Simulation summary

DFT (PBEsol) predicts that monoclinic CsRbYInO₄ [#10] has a hole mass (harmonic mean over directions) of 1.128 m_e, a shear modulus (Hill average) of 44.77 GPa, a Young's modulus (Hill average) of 114.9 GPa, a Poisson's ratio (Hill average) of 0.284 and a longitudinal speed of sound in a polycrystal of 4.954 km/s.